First-principles data

Formula & Space group & Functional & E_form [eV atom⁻¹] \\
\hline
SrScFeMnO6 & R3 & DFT-PBE & -2.2 \\